DFT results

copper segregated at the Mo(110)∥Si-terminated 3C-SiC(111) coincidence interface, one impurity atom per 0.84 nm², near-coincidence match of 6:5 surface cells, in-plane rotation 19.5°, misfit accommodated by straining SiC 2.3% and 0.2% by r²SCAN (remark: this method missed its lab check; an idealized interface, with no sites tried inside the SiC) => free-surface minus interface segregation energy per solute atom (Rice-Wang, negative = embrittling), with the solute on the Mo fracture surface -0.76 eV, segregation-induced change in ideal work of fracture per unit area, solute ending up on the Mo fracture surface -0.14 J m⁻²
fcc Cu Σ13 (510)[001] symmetric tilt grain boundary containing Si, solute concentration at the boundary of 1 atom/0.98 nm² by RPBE (remark: only its sign in r2SCAN was checked against measurements) => Rice-Wang change in work of separation per solute atom, solute at its most stable site on either fracture surface (negative if embrittling) 0.04 eV
magnesium impurity at the (11-23)[1-100] symmetric tilt boundary in hexagonal close-packed ruthenium, solute concentration at the boundary of 1 atom/0.83 nm² by GGA-PBEsol (remark: only its sign in r2SCAN was checked against measurements) => Rice-Wang change in work of separation per solute atom, solute at its most stable site on either fracture surface (negative if embrittling) -1.34 eV
W-for-Si substitution at the (131) twin interface in TiSi$_{2}$ with the C54 structure, A = 0.73 nm² per solute, unit cell set with c > b > a by r²SCAN (remark: not checked against measurements) => solute-induced change in the work of separation per solute atom in the Rice-Wang model, solute staying where cleavage leaves it (negative = embrittling) 0.27 eV, W$_{sep}$(segregated) − W$_{sep}$(clean), as-cleaved solute position 0.06 J m⁻², free surface segregation energy E$_{seg}$ (bulk TiSi$_{2}$ substitutional reference, solute not moved from its as-cleaved site, exothermic negative) -0.65 eV
Cu replacing Mo at the coincidence heterointerface of the tetragonal polymorph of MoSi$_{2}$, (110) face, and the Ta-terminated (0001) face of WC-prototype TaN, one impurity atom per 0.71 nm², near-coincidence match of 4:9 surface cells, in-plane rotation 0.1°, misfit accommodated by straining TaN 2.8% and 2.5% by r²SCAN (remark: this method missed its lab check; an idealized interface, with no sites tried inside the TaN; the host has moments that may be an artifact; the conductor would break within itself first) => solute-induced change in the work of separation per solute atom in the Rice-Wang model, solute on the MoSi$_{2}$ side after fracture (negative = embrittling) -0.62 eV, areal change in work of separation caused by the solute (negative if embrittling), solute on the MoSi$_{2}$ fracture surface -0.14 J m⁻²
Mn substituting for Al at the coincidence interface of NiAl(110) with two sheets of graphene, 1 solute per 1.04 nm², 9:20 surface-cell coincidence, twist 30°, graphene strain 0.8% and -1.2% by RPBE+D4 (remark: the same calculation in r2SCAN missed its lab check; an idealized interface, with no sites tried inside the graphene) => solute-induced change in the work of separation per solute atom in the Rice-Wang model, solute on the NiAl side after fracture (negative = embrittling) 0.01 eV
zinc segregated at the Ru(0001)∥O-terminated α-quartz SiO$_{2}$(0001) coincidence interface, one impurity atom per 0.82 nm², near-coincidence match of 13:4 surface cells, in-plane rotation 13.9°, misfit accommodated by straining SiO$_{2}$ -0.9% and -0.9% by r²SCAN (remark: this method missed its lab check; an idealized interface, with no sites tried inside the SiO2; may depend strongly on the coverage; the fracture surfaces are metastable; the bare oxygen-rich face may have a lower form) => free-surface minus interface segregation energy per solute atom (Rice-Wang, negative = embrittling), with the solute on the Ru fracture surface -0.06 eV, segregation-induced change in ideal work of fracture per unit area, solute ending up on the Ru fracture surface -0.01 J m⁻²
Mn at the coincidence boundary between Ir (111) and hexagonal wurtzite AlN (000-1) terminated by N, one impurity atom per 0.77 nm², near-coincidence match of 4:3 surface cells, in-plane rotation 30°, misfit accommodated by straining AlN 1% and 1% by RPBE (remark: the same calculation in r2SCAN missed its lab check; an idealized interface, with no sites tried inside the AlN; the fracture surfaces are metastable; includes a transfer of charge that parted faces wouldn't have) => solute-induced change in the work of separation per solute atom in the Rice-Wang model, solute on the AlN side after fracture (negative = embrittling) -0.85 eV
Au at the coincidence interface of Mo(110) with Ru(0001), one solute atom per 1.05 nm², matched at 15:16 surface cells, rotated by 24.7°, Ru strained by 3% and 0.9% by r²SCAN (remark: this method missed its lab check; an idealized interface, with no sites tried inside the Ru) => free-surface minus interface segregation energy per solute atom (Rice-Wang, negative = embrittling), with the solute on the Ru fracture surface -0.66 eV, segregation-induced change in ideal work of fracture per unit area, solute ending up on the Ru fracture surface -0.10 J m⁻²
Co at the coincidence interface of Rh(111) with TiN(001), one solute atom per 1.00 nm², matched at 16:11 surface cells, rotated by 4.3°, TiN strained by 2.4% and -0.8% by r²SCAN (remark: this method missed its lab check; an idealized interface, with no sites tried inside the TiN; the host has moments that may be an artifact) => solute-induced change in the work of separation per solute atom in the Rice-Wang model, solute on the TiN side after fracture (negative = embrittling) 2.50 eV, areal change in work of separation caused by the solute (negative if embrittling), solute on the TiN fracture surface 0.40 J m⁻²
H at the coincidence interface of Mo(110) with two sheets of graphene, 1 solute per 1.12 nm², 16:22 surface-cell coincidence, twist 6.2°, graphene strain -0.1% and -2.6% by RPBE+D4 (remark: the same calculation in r2SCAN missed its lab check; an idealized interface, with no sites tried inside the graphene; its dispersion energy is unsure; its electronic state is unsure) => free-surface minus interface segregation energy per solute atom (Rice-Wang, negative = embrittling), with the solute on the Mo fracture surface -0.36 eV
WSi$_{2}$ (C11b), (112)[1-10] symmetric tilt GB, Sn on W site, solute concentration at the boundary of 1 atom/0.82 nm² by RPBE (remark: not checked against measurements) => solute-induced change in the work of separation per solute atom in the Rice-Wang model, solute staying where cleavage leaves it (negative = embrittling) -2.89 eV
Ru occupying an interfacial Si site in the coincidence-matched Si-terminated CoSi$_{2}$(111)/Ti(0001) heterostructure, 1 solute per 0.86 nm², 7:12 surface unit cell match, twist angle 10.9°, Ti strain -2.2% and -2.2% by RPBE (remark: the same calculation in r2SCAN missed its lab check; an idealized interface, with no sites tried inside the Ti; the partner has distorted; a lower, rearranged form isn't counted; the interface was relaxed in a higher electronic state; the conductor would break within itself first) => solute-induced change in the work of separation per solute atom in the Rice-Wang model, solute on the CoSi$_{2}$ side after fracture (negative = embrittling) -0.69 eV
hafnium at the coincidence-lattice interface of copper (111) with the tantalum-terminated (0001) face of WC-type TaN, one impurity atom per 0.66 nm², near-coincidence match of 4:3 surface cells, in-plane rotation 30°, misfit accommodated by straining TaN -0.6% and -0.6% by r²SCAN (remark: this method missed its lab check; an idealized interface, with no sites tried inside the TaN; the host has moments that may be an artifact; the conductor would break within itself first) => free-surface minus interface segregation energy per solute atom (Rice-Wang, negative = embrittling), with the solute on the Cu fracture surface 0.04 eV, segregation-induced change in ideal work of fracture per unit area, solute ending up on the Cu fracture surface 0.01 J m⁻²
Ni at the Σ13 symmetric tilt grain boundary of bcc Mo with boundary plane (510) and tilt axis [001], solute concentration at the boundary of 1 atom/0.76 nm² by GGA-PBEsol (remark: only its sign in r2SCAN was checked against measurements) => solute-induced change in the work of separation per solute atom in the Rice-Wang model, solute staying where cleavage leaves it (negative = embrittling) 0.19 eV
interstitial B at the metastable form of the coincidence interface of Si-terminated NiSi2(111) with N-terminated TiN(111), one impurity atom per 0.88 nm², near-coincidence match of 7:12 surface cells, in-plane rotation 10.9°, misfit accommodated by straining TiN -2.8% and -2.8% by GGA-PBEsol (remark: the same calculation in r2SCAN missed its lab check; an idealized interface, with no sites tried inside the TiN; the clean interface may be only metastable; the conductor would break within itself first; the fracture surfaces are metastable) => solute-induced change in the work of separation per solute atom in the Rice-Wang model, solute on the NiSi$_{2}$ side after fracture (negative = embrittling) 0.68 eV
Si at the coincidence boundary between Cu (111) and hexagonal wurtzite AlN (0001) terminated by Al, one impurity atom per 0.72 nm², near-coincidence match of 13:9 surface cells, in-plane rotation 13.9°, misfit accommodated by straining AlN -2.2% and -2.2% by r²SCAN (remark: this method missed its lab check; an idealized interface, with no sites tried inside the AlN; the conductor would break within itself first) => free-surface minus interface segregation energy per solute atom (Rice-Wang, negative = embrittling), with the solute on the Cu fracture surface -0.14 eV, segregation-induced change in ideal work of fracture per unit area, solute ending up on the Cu fracture surface -0.03 J m⁻²
P_Ti at the coincidence-site interface between C54 TiSi$_{2}$(001) and WC-structure TaN(0001) terminated by Ta, one solute atom per 1.38 nm², matched at 7:19 surface cells, rotated by 4.2°, TaN strained by -1.2% and -1.8%, with a the shortest axis and c the longest by RPBE (remark: the same calculation in r2SCAN missed its lab check; an idealized interface, with no sites tried inside the TaN; may depend strongly on the coverage; the conductor would break within itself first) => solute-induced change in the work of separation per solute atom in the Rice-Wang model, solute on the TiSi$_{2}$ side after fracture (negative = embrittling) -0.98 eV
tin at the coincidence-lattice interface of rhodium (111) with the tantalum-terminated (0001) face of WC-type TaN, one impurity atom per 1.00 nm², near-coincidence match of 16:13 surface cells, in-plane rotation 13.9°, misfit accommodated by straining TaN 1.5% and 1.5% by RPBE (remark: the same calculation in r2SCAN missed its lab check; an idealized interface, with no sites tried inside the TaN; the conductor would break within itself first) => solute-induced change in the work of separation per solute atom in the Rice-Wang model, solute on the TaN side after fracture (negative = embrittling) -0.35 eV
Ti replacing Al at the coincidence-site interface joining the (110) face of NiAl to the N-terminated (000-1) face of wurtzite AlN, one impurity atom per 0.93 nm², near-coincidence match of 8:11 surface cells, in-plane rotation 12.4°, misfit accommodated by straining AlN 3.7% and -2.7% by GGA-PBEsol (remark: the same calculation in r2SCAN missed its lab check; an idealized interface, with no sites tried inside the AlN; the conductor would break within itself first; includes a transfer of charge that parted faces wouldn't have) => solute-induced change in the work of separation per solute atom in the Rice-Wang model, solute on the AlN side after fracture (negative = embrittling) -3.38 eV
Mn-for-Si substitution at the CSL interface of tetragonal MoSi$_{2}$(110) and TiN(111) (Ti-terminated), one impurity atom per 0.71 nm², near-coincidence match of 4:9 surface cells, in-plane rotation 0.1°, misfit accommodated by straining TiN 0.9% and 0.6% by RPBE (remark: the same calculation in r2SCAN missed its lab check; an idealized interface, with no sites tried inside the TiN; the conductor would break within itself first) => solute-induced change in the work of separation per solute atom in the Rice-Wang model, solute on the MoSi$_{2}$ side after fracture (negative = embrittling) -0.90 eV
O at the Ta Σ3 (111) symmetric tilt GB with [1-10] tilt axis (bcc), solute concentration at the boundary of 1 atom/0.76 nm² by RPBE (remark: only its sign in r2SCAN was checked against measurements) => Rice-Wang change in work of separation per solute atom, solute at its most stable site on either fracture surface (negative if embrittling) -0.84 eV
Zr→Al substitution (Zr in place of Al) at the Σ3 (111)[1-10] symmetric tilt GB in CsCl-structure IrAl, solute concentration at the boundary of 1 atom/0.62 nm² by GGA-PBEsol (remark: not checked against measurements; the fracture surfaces are metastable) => Rice-Wang change in work of separation per solute atom, solute at its most stable site on either fracture surface (negative if embrittling) 0.90 eV
Ge on the Al site at the (112)[1-10] symmetric tilt grain boundary in θ-CuAl$_{2}$, solute concentration at the boundary of 1 atom/0.83 nm² by GGA-PBEsol (remark: not checked against measurements; the fracture surfaces are metastable) => Rice-Wang change in work of separation per solute atom, solute at its most stable site on either fracture surface (negative if embrittling) -1.01 eV